Relaxed structures from a DFT study of Ti on Ga's site at the As core of the 30° Shockley partial in GaAs (F-43m)

They can include metastable forms and reference structures, such as a clean host or a free molecule. Learned potentials proposed many of the starting structures, and made any amorphous part.

The defect in the dipole's cell (As288Ga287Ti, charge +1, net moment 1 μB), relaxed in r2SCAN:
576
Lattice="21.4436 -19.6645 0.9696 20.3312 19.6645 -0.8532 0 0 16.0337" pbc="T T T"
As 12.493 9.408 -0.369
Ga 28.721 10.219 -0.282
As 17.19 6.127 -0.192
As 24.15 6.121 -0.154
Ga 19.511 6.937 -0.157
Ga 26.457 6.934 -0.205
As 19.487 9.392 -0.168
As 26.425 9.385 -0.208
Ga 14.828 10.214 -0.239
Ga 21.803 10.204 -0.16
As 14.855 12.676 -0.21
Ga 24.217 3.668 -0.1
As 21.805 12.661 -0.123
Ga 17.186 13.487 -0.136
Ga 24.115 13.476 -0.148
As 24.139 15.931 -0.07
Ga 15.173 0.386 0.046
Ga 22.026 0.398 0.042
As 17.253 15.944 -0.047
Ga 19.583 16.777 -0.02
As 12.929 -0.522 0.13
Ga 26.863 -2.858 0.235
Ga 12.994 -2.96 0.323
As 31.643 -3.586 0.393
Ga 10.725 -6.31 0.482
Ga 31.624 -6.067 0.491
As 10.75 -3.903 0.507
As 8.389 -7.013 0.604
Ga 6.102 -2.9 0.733
Ga 33.999 -2.81 0.859
As 6.137 -0.428 0.89
Ga 3.901 0.444 0.976
As 41.226 -0.423 1.102
Ga 38.935 0.411 1.164
As 4.218 2.886 1.202
As 34.164 -0.368 1.285
Ga 6.581 3.686 1.264
As 6.636 6.144 1.363
Ga 34.489 3.746 1.507
As 34.528 6.187 1.542
Ga 8.982 6.925 1.542
Ga 11.328 10.254 1.61
As 11.422 2.788 1.654
As 32.191 2.992 1.678
As 13.685 6.125 1.709
Ga 29.909 6.993 1.675
As 29.891 9.431 1.699
Ga 13.736 3.666 1.78
As 27.622 6.132 1.791
Ga 16.013 6.941 1.797
As 15.999 9.399 1.778
As 22.959 9.386 1.841
Ga 18.324 10.21 1.833
Ga 25.268 10.197 1.805
As 25.259 12.648 1.839
As 9.554 -0.64 1.859
As 18.426 2.854 1.9
As 25.382 2.854 1.908
Ga 20.74 3.668 1.914
Ga 27.68 3.676 1.851
As 20.676 6.121 1.856
Ga 22.989 6.933 1.85
As 18.339 12.668 1.871
Ga 20.659 13.486 1.891
As 23.22 -0.42 2.044
As 30.044 -0.41 1.953
Ga 25.521 0.402 2.007
As 20.71 15.943 1.978
Ga 23.025 16.775 1.962
As 16.27 -0.421 2.103
Ga 11.755 0.369 2.08
Ga 18.569 0.405 2.06
As 18.73 -16.789 2.211
Ga 21.041 -15.956 2.175
As 21.045 -3.685 2.189
Ga 16.411 -2.874 2.22
Ga 23.357 -2.871 2.189
As 21.108 -13.502 2.253
Ga 16.499 -12.671 2.315
Ga 23.428 -12.682 2.259
As 16.504 -10.221 2.34
As 23.451 -10.226 2.288
Ga 18.813 -9.406 2.293
Ga 25.776 -9.413 2.329
As 18.791 -6.954 2.276
As 25.769 -6.956 2.303
Ga 21.103 -6.139 2.257
As 14.128 -3.73 2.332
As 28.053 -3.679 2.282
Ga 30.374 -2.822 2.319
Ga 14.161 -6.178 2.366
Ga 28.094 -6.135 2.374
Ga 9.549 -3.029 2.449
Ga 32.17 0.652 2.382
As 30.45 -10.261 2.473
Ga 11.877 -9.446 2.474
As 11.862 -7.005 2.506
As 32.793 -6.934 2.53
Ga 7.23 -6.21 2.624
As 7.243 -3.768 2.684
Ga 35.134 -6.151 2.753
As 35.191 -3.693 2.842
Ga 7.481 0.408 2.793
Ga 37.545 -2.891 2.934
As 2.829 -0.424 2.984
Ga 0.547 0.421 3.04
As 37.791 -0.437 3.15
Ga 35.507 0.365 3.251
As 7.787 2.828 3.26
As 35.617 2.854 3.464
Ga 10.166 3.579 3.583
As 10.163 6.067 3.578
Ga 33.38 6.986 3.566
As 12.493 9.404 3.641
Ga 31.085 3.845 3.692
As 31.051 6.259 3.684
Ga 12.49 6.929 3.687
Ga 28.737 10.22 3.724
As 14.923 2.85 3.831
As 28.842 2.859 3.843
As 17.187 6.124 3.818
Ga 26.464 6.945 3.801
As 19.488 9.393 3.839
As 26.432 9.396 3.799
Ga 14.825 10.218 3.77
Ga 21.805 10.208 3.848
As 14.846 12.682 3.802
As 21.915 2.853 3.928
Ga 17.249 3.669 3.885
Ga 24.219 3.669 3.906
As 24.158 6.123 3.852
Ga 19.509 6.937 3.853
As 21.815 12.666 3.884
Ga 17.178 13.487 3.877
Ga 24.129 13.484 3.86
As 24.178 15.944 3.936
Ga 22.06 0.401 4.037
Ga 28.915 0.378 3.978
As 17.234 15.944 3.973
Ga 19.561 16.774 3.994
As 19.765 -0.418 4.056
As 26.629 -0.422 4.054
Ga 15.062 0.406 4.082
As 22.183 -16.782 4.174
Ga 17.577 -15.964 4.231
Ga 24.512 -15.95 4.183
As 17.581 -3.692 4.22
As 24.532 -3.691 4.217
Ga 19.882 -2.87 4.184
Ga 26.85 -2.866 4.25
As 12.743 -0.442 4.199
As 17.641 -13.506 4.303
As 24.584 -13.496 4.267
Ga 19.95 -12.683 4.265
Ga 26.917 -12.683 4.326
As 19.967 -10.227 4.294
As 26.951 -10.222 4.346
Ga 22.283 -9.41 4.288
As 22.267 -6.955 4.27
Ga 17.634 -6.145 4.283
Ga 24.588 -6.144 4.292
Ga 12.944 -2.891 4.312
As 13.051 -10.244 4.446
Ga 15.353 -9.42 4.359
As 15.333 -6.974 4.353
As 29.299 -6.934 4.402
As 31.66 -3.584 4.397
Ga 29.286 -9.407 4.45
Ga 10.675 -6.153 4.502
Ga 31.629 -6.067 4.496
As 10.643 -3.677 4.527
As 8.385 -6.998 4.612
Ga 6.165 -2.907 4.734
As 6.396 -0.441 4.847
Ga 34.039 -2.847 4.852
Ga 32.255 0.647 4.865
Ga 4.079 0.419 4.951
As 41.153 -0.425 5.134
Ga 38.865 0.414 5.208
As 4.245 2.876 5.202
As 34.38 -0.434 5.28
Ga 6.593 3.682 5.257
As 6.645 6.142 5.36
Ga 34.51 3.751 5.487
Ga 8.986 6.931 5.541
As 32.228 2.972 5.642
As 34.536 6.191 5.551
Ga 11.327 10.257 5.616
As 11.382 2.785 5.693
As 13.675 6.114 5.722
Ga 29.904 7.003 5.714
As 29.891 9.439 5.72
Ga 13.721 3.649 5.8
Ga 27.672 3.682 5.829
As 27.617 6.137 5.8
Ga 16.007 6.935 5.805
As 15.997 9.395 5.784
As 22.96 9.387 5.848
Ga 18.323 10.207 5.84
Ga 25.27 10.196 5.814
As 30.243 -0.353 5.948
As 18.438 2.857 5.907
As 25.375 2.855 5.917
Ga 20.749 3.67 5.921
As 20.681 6.123 5.863
Ga 22.994 6.934 5.855
As 25.258 12.646 5.852
As 18.342 12.665 5.876
Ga 20.662 13.485 5.895
Ga 18.599 0.408 6.035
Ga 25.485 0.401 6.044
As 20.717 15.943 5.976
Ga 23.032 16.78 5.956
As 16.31 -0.422 6.054
As 23.194 -0.423 6.069
As 18.715 -16.787 6.224
Ga 21.03 -15.954 6.186
As 21.043 -3.687 6.204
Ga 16.414 -2.875 6.212
Ga 23.354 -2.873 6.202
As 21.102 -13.499 6.262
Ga 16.506 -12.669 6.323
Ga 23.422 -12.674 6.269
As 23.451 -10.219 6.296
Ga 18.815 -9.406 6.305
Ga 25.777 -9.404 6.338
As 18.791 -6.953 6.291
As 25.776 -6.945 6.31
Ga 21.102 -6.14 6.269
As 14.123 -3.712 6.297
As 28.076 -3.658 6.284
Ga 30.402 -2.785 6.317
Ga 11.626 0.385 6.262
As 16.507 -10.221 6.356
Ga 14.165 -6.165 6.355
Ga 28.105 -6.119 6.377
As 30.451 -10.257 6.479
Ga 11.879 -9.449 6.451
As 11.869 -7.009 6.451
As 32.79 -6.932 6.54
Ga 7.23 -6.215 6.64
Ga 9.526 -3.01 6.643
As 7.227 -3.774 6.726
Ga 35.129 -6.149 6.772
As 35.176 -3.689 6.878
As 2.867 -0.417 6.926
Ga 37.525 -2.879 6.956
Ga 0.579 0.422 6.999
Ga 7.351 0.436 6.962
As 37.707 -0.419 7.207
As 9.519 -0.613 7.262
Ga 35.41 0.441 7.341
As 7.754 2.858 7.284
As 35.6 2.899 7.485
Ga 10.145 3.611 7.607
As 10.153 6.09 7.588
Ga 33.373 6.992 7.574
As 12.494 9.411 7.647
Ga 31.087 3.727 7.679
As 31.071 6.179 7.683
Ga 12.487 6.938 7.695
Ga 28.725 10.223 7.735
As 14.949 2.855 7.838
As 28.814 2.883 7.841
As 17.196 6.135 7.825
Ga 26.459 6.936 7.812
As 19.489 9.396 7.848
As 26.427 9.388 7.809
Ga 14.829 10.216 7.777
As 14.856 12.677 7.807
Ga 29.001 0.439 7.913
As 21.914 2.852 7.94
Ga 17.262 3.683 7.889
Ga 24.22 3.67 7.917
As 24.152 6.123 7.862
Ga 19.516 6.942 7.86
Ga 21.806 10.207 7.857
As 21.807 12.663 7.894
Ga 17.187 13.487 7.881
Ga 24.117 13.478 7.869
As 24.14 15.934 7.946
As 26.7 -0.41 8.031
As 17.253 15.945 7.97
Ga 19.583 16.778 7.998
As 12.977 -0.454 8.14
As 19.732 -0.416 8.074
Ga 15.221 0.417 8.059
Ga 22.032 0.399 8.057
As 22.19 -16.782 8.172
Ga 17.578 -15.96 8.248
Ga 24.517 -15.951 8.178
As 17.565 -3.686 8.23
As 24.543 -3.683 8.224
Ga 19.87 -2.868 8.194
As 17.641 -13.503 8.316
As 24.586 -13.496 8.266
Ga 19.951 -12.682 8.277
Ga 26.919 -12.688 8.326
As 19.972 -10.226 8.304
Ga 22.287 -9.408 8.299
As 22.274 -6.952 8.279
Ga 17.623 -6.141 8.293
Ga 24.595 -6.138 8.299
Ga 12.991 -2.916 8.314
Ga 26.863 -2.858 8.251
As 26.951 -10.224 8.351
Ga 15.34 -9.413 8.367
As 15.316 -6.96 8.361
As 29.294 -6.929 8.409
As 31.643 -3.584 8.409
As 13.031 -10.223 8.456
Ga 29.281 -9.4 8.452
Ga 10.733 -6.304 8.498
Ga 31.624 -6.066 8.506
As 10.76 -3.894 8.512
As 8.395 -7.007 8.619
Ga 6.104 -2.898 8.747
Ga 33.999 -2.809 8.875
As 6.146 -0.424 8.894
Ga 3.907 0.446 8.991
As 41.224 -0.423 9.122
Ga 38.935 0.411 9.183
As 4.215 2.89 9.217
As 34.164 -0.368 9.302
Ga 6.573 3.696 9.275
As 6.633 6.154 9.376
Ga 34.49 3.746 9.525
Ga 8.972 6.959 9.542
As 34.528 6.187 9.56
Ga 11.329 10.261 9.623
As 11.427 2.822 9.674
As 32.191 2.992 9.695
As 13.691 6.138 9.724
Ga 29.91 6.996 9.693
As 29.893 9.436 9.716
As 9.595 -0.615 9.792
Ga 13.744 3.683 9.797
As 27.623 6.134 9.808
Ga 16.019 6.95 9.813
As 16.002 9.406 9.794
Ga 18.327 10.215 9.85
Ga 25.273 10.203 9.822
As 18.435 2.859 9.919
As 25.383 2.855 9.926
Ga 20.747 3.673 9.932
Ga 27.681 3.678 9.868
As 20.681 6.126 9.873
Ga 22.994 6.937 9.867
As 22.963 9.391 9.857
As 18.342 12.672 9.888
As 25.266 12.655 9.854
Ga 20.661 13.488 9.908
As 30.044 -0.41 9.971
Ga 25.521 0.402 10.025
As 20.713 15.945 9.995
Ga 23.029 16.777 9.978
As 16.296 -0.414 10.113
As 23.22 -0.419 10.063
Ga 11.783 0.409 10.069
Ga 18.588 0.41 10.077
As 18.73 -16.789 10.228
Ga 21.041 -15.956 10.192
As 21.046 -3.685 10.207
Ga 16.415 -2.868 10.235
Ga 23.358 -2.871 10.207
As 21.108 -13.501 10.27
Ga 16.5 -12.671 10.333
Ga 23.427 -12.682 10.277
As 23.451 -10.226 10.305
Ga 18.814 -9.406 10.31
Ga 25.776 -9.411 10.346
As 18.793 -6.953 10.293
As 25.769 -6.955 10.32
Ga 21.104 -6.138 10.274
As 14.121 -3.7 10.335
As 28.053 -3.678 10.299
Ga 30.374 -2.822 10.336
As 16.505 -10.221 10.358
Ga 14.158 -6.156 10.377
Ga 28.094 -6.134 10.39
Ga 9.563 -3.002 10.444
Ga 32.17 0.652 10.399
As 30.445 -10.237 10.483
Ga 11.878 -9.438 10.492
As 11.863 -6.994 10.525
As 32.794 -6.929 10.546
Ga 7.238 -6.199 10.638
As 7.257 -3.754 10.695
Ga 35.136 -6.148 10.769
Ga 7.508 0.423 10.776
As 35.191 -3.69 10.859
Ga 37.546 -2.89 10.952
As 2.838 -0.422 11.001
Ga 0.553 0.422 11.058
As 37.79 -0.437 11.168
Ga 35.506 0.365 11.269
As 7.789 2.845 11.264
As 35.617 2.854 11.481
Ga 10.144 3.663 11.557
As 10.153 6.125 11.572
Ga 33.38 6.989 11.583
Ga 31.085 3.845 11.709
As 31.051 6.26 11.701
Ga 12.494 6.946 11.698
As 12.496 9.417 11.656
Ga 28.739 10.226 11.741
As 14.931 2.861 11.843
As 17.193 6.131 11.834
Ga 26.466 6.948 11.818
As 26.434 9.401 11.816
Ga 14.829 10.225 11.786
As 14.848 12.688 11.818
As 21.917 2.854 11.947
As 28.842 2.859 11.86
Ga 17.256 3.677 11.902
Ga 24.22 3.671 11.924
As 24.16 6.125 11.869
Ga 19.514 6.941 11.869
As 19.491 9.397 11.856
Ga 21.809 10.211 11.865
As 21.819 12.669 11.9
Ga 17.18 13.49 11.894
Ga 24.133 13.489 11.876
Ga 28.915 0.378 11.996
As 17.236 15.946 11.99
As 24.186 15.949 11.951
Ga 19.564 16.776 12.011
As 19.765 -0.417 12.079
As 26.629 -0.422 12.072
Ga 15.086 0.414 12.08
Ga 22.061 0.402 12.058
As 22.184 -16.781 12.191
Ga 17.578 -15.964 12.249
Ga 24.512 -15.949 12.199
As 17.58 -3.691 12.236
As 24.533 -3.691 12.235
Ga 19.881 -2.869 12.201
As 12.765 -0.406 12.191
As 17.642 -13.506 12.32
As 24.585 -13.495 12.284
Ga 19.951 -12.683 12.282
Ga 26.917 -12.681 12.343
As 19.968 -10.226 12.312
Ga 22.284 -9.41 12.306
As 22.268 -6.955 12.288
Ga 17.634 -6.143 12.299
Ga 24.589 -6.144 12.31
Ga 12.946 -2.87 12.327
Ga 26.851 -2.867 12.268
As 26.951 -10.22 12.364
Ga 15.351 -9.414 12.373
As 15.33 -6.966 12.363
As 29.299 -6.93 12.421
As 31.66 -3.583 12.414
As 13.051 -10.241 12.463
Ga 29.285 -9.402 12.469
Ga 10.675 -6.13 12.517
Ga 31.63 -6.065 12.513
As 10.641 -3.645 12.541
As 8.389 -6.989 12.628
Ga 6.175 -2.899 12.746
As 6.428 -0.436 12.849
Ga 34.04 -2.847 12.87
Ga 32.254 0.647 12.882
Ga 4.1 0.418 12.963
As 41.156 -0.424 13.15
Ga 38.867 0.415 13.224
As 4.248 2.876 13.216
As 34.379 -0.434 13.298
Ga 6.595 3.68 13.273
As 6.646 6.141 13.377
Ga 34.51 3.751 13.503
As 11.362 2.871 13.615
As 34.536 6.191 13.567
Ga 8.985 6.937 13.56
Ga 11.328 10.259 13.635
As 32.228 2.972 13.659
As 13.682 6.131 13.735
Ga 29.904 7.004 13.73
As 29.89 9.441 13.736
Ga 13.727 3.672 13.809
Ga 27.672 3.682 13.846
As 27.617 6.138 13.817
Ga 16.014 6.943 13.822
As 15.999 9.401 13.8
Ga 25.27 10.198 13.831
As 18.435 2.857 13.925
As 25.376 2.855 13.935
Ga 20.747 3.67 13.939
As 20.681 6.123 13.88
Ga 22.993 6.934 13.872
As 22.961 9.388 13.865
Ga 18.326 10.21 13.857
As 25.26 12.649 13.869
As 18.344 12.667 13.892
Ga 20.664 13.487 13.912
As 30.243 -0.353 13.966
As 20.721 15.944 13.992
Ga 23.037 16.782 13.972
As 16.297 -0.423 14.074
As 23.193 -0.423 14.089
Ga 18.589 0.407 14.057
Ga 25.484 0.401 14.063
As 18.716 -16.787 14.241
Ga 21.032 -15.954 14.204
As 21.041 -3.687 14.221
Ga 16.41 -2.875 14.228
Ga 23.353 -2.873 14.219
As 21.103 -13.499 14.28
Ga 16.505 -12.667 14.339
Ga 23.423 -12.675 14.287
As 23.452 -10.219 14.314
Ga 18.814 -9.405 14.321
As 18.79 -6.953 14.307
As 25.777 -6.946 14.329
Ga 21.101 -6.14 14.286
As 14.118 -3.712 14.313
As 28.076 -3.659 14.303
Ga 30.402 -2.786 14.335
Ti 11.559 0.448 14.265
As 16.506 -10.219 14.37
Ga 25.779 -9.405 14.357
Ga 14.162 -6.164 14.367
Ga 28.106 -6.12 14.398
As 30.45 -10.253 14.499
Ga 11.877 -9.443 14.466
As 11.864 -7.001 14.465
As 32.79 -6.93 14.558
Ga 7.232 -6.21 14.657
As 7.228 -3.768 14.743
Ga 9.526 -2.995 14.675
Ga 35.13 -6.148 14.79
As 35.176 -3.688 14.895
As 2.876 -0.416 14.937
Ga 37.526 -2.879 14.973
Ga 0.585 0.422 15.013
Ga 7.356 0.414 14.992
As 37.707 -0.419 15.223
As 7.749 2.844 15.298
As 9.528 -0.611 15.378
Ga 35.41 0.442 15.357
As 35.6 2.9 15.501
Ga 10.14 3.592 15.61
As 10.156 6.078 15.603
Ga 33.373 6.992 15.589
Ga 31.087 3.727 15.695
As 31.071 6.179 15.699
Ga 12.489 6.934 15.713
As 14.93 2.836 15.849
Ga 29.001 0.439 15.93
As 28.815 2.883 15.858
Ga 17.246 3.672 15.904
As 26.701 -0.41 16.048
As 21.912 2.85 15.957
As 19.724 -0.417 16.094
As 22.193 -16.782 16.19
Ga 24.522 -15.953 16.196
As 17.562 -3.687 16.246
As 24.543 -3.684 16.24
Ga 19.867 -2.869 16.211
Ga 17.578 -15.959 16.264
As 17.64 -13.502 16.331
As 24.589 -13.498 16.283
Ga 19.951 -12.681 16.293
Ga 26.923 -12.692 16.346
As 19.971 -10.225 16.32
Ga 22.287 -9.408 16.316
As 22.274 -6.953 16.295
Ga 17.621 -6.141 16.309
Ga 24.594 -6.139 16.317
As 26.952 -10.229 16.37
Ga 15.339 -9.414 16.382
As 15.314 -6.963 16.374
As 29.295 -6.935 16.431
As 13.03 -10.223 16.47
Ga 29.284 -9.408 16.477
